Calculated properties

* pyrite-type magnesium ditelluride (space group Pa-3), +0.75% biaxial strain in the (111) plane: DFT (PBE) (remark: without LO-TO splitting) highest zone-center phonon 208 cm⁻¹